| Formula | Space group | Case | Method | E<sub>vac</sub> − E<sub>CBM</sub> [eV] |
|---|---|---|---|---|
| AlGaP<sub>2</sub>(11-20) slab | P3m1 | thickness t = 9.6 Å | LDA | 4.1 |
| ZnHgCdTe<sub>3</sub>(11-20) slab | P3m1 | thickness t = 4.5 Å | PBE+D3(BJ) | 3.1 |
| ZnSnN2 | Pca21 | (100) surface, 8.9 Å film | PBE | 4.8 |
| YKS<sub>2</sub>(11-20) slab | R-3m | thickness t = 4.0 Å | HSE06@PBE | 2.0 |